Calculated properties

A neutral fluorine monovacancy (site 2 of 2) in Ba2AuTe2F2 [P-4m2] (28-atom host supercell, chemical potentials taken from the elemental phases) was studied in PBEsol, where its E<sub>f</sub> equals 4.63 eV.

Within WC, Mg<sub>3</sub>PdAl<sub>3</sub>Ge<sub>2</sub>(10-10) surface [P-62m] (17.5 Å film) is found to have an electronic density of states near the Fermi level (within about 0.2 eV) of 0.301 states/eV per atom.

LaPd<sub>6</sub>Te<sub>2</sub> [I4mm] was studied in PET-MAD-S 1.6 (machine-learned potential), where its volume equals 20.5 Å³/atom.

Within HSEsol, Ni<sub>Pt</sub> in Pt<sub>2</sub>Si<sub>3</sub> [P6<sub>3</sub>/mmc] (1 in 16) is found to have an electronic density of states near the Fermi level (within about 0.4 eV) of 0.230 states/eV per atom.